Computed values

| Formula | Space group | Case | Method | Lattice parameter along the a axis [Å] | b lattice parameter [Å] | Cell length c [Å] | Volumetric mass density [g/cm3] | Mean nearest-neighbour distance [Å] |
|---|---|---|---|---|---|---|---|---|
| HfZrSi2O8 | Amm2 | P = 1.5 GPa | DFT-PBEsol | 3.610 | 6.006 | 11.79 | 5.896 | 1.858 |